Calculated properties

Within GAM, Sn7S5SeTe (space group #160) (remark: doubtful: it includes the strain energy of another functional's geometry) is found to have a formation enthalpy of -0.25 eV per atom.
Mn5Ge2 (space group #15) was studied in PBEsol+DMFT, where its largest paramagnetic-state d-shell local moment at long times equals 3.330 μ_B and its largest instantaneous d-electron local moment equals 3.529 μ_B.
Within DFT-PBEsol, ScCo2Sn (space group #123) (P4/mmm-type order, 67% pairs of dissimilar atoms) is found to have a volumetric mass density of 8.099 g/cm³ and a nearest-neighbor distance averaged over all atoms of 2.659 Å.
LiNbO3-type zinc metatitanate (uniaxial strain ε = +2.4% along [0001]) was studied in DFT-HSE06, where its average volume per atom equals 10.4 Å3/atom.